AgLi2F3 in C2/m by r²SCAN → computed smallest direct gap 2.756 eV